ordered Sn₀.₂₅Si₀.₇₅ (No. 63); GFN1-xTB (tight binding); cell volume per atom 24.2 A^3/atom